Compound & Space group & System & Functional & Total magnetic moment per atom [μ_B/atom] \\
\hline
Fe₃As₂O₈ & P1̄, No. 2 & ε_biax = +2% in the (001) plane, all other strains zero & HSE & 0.92 \\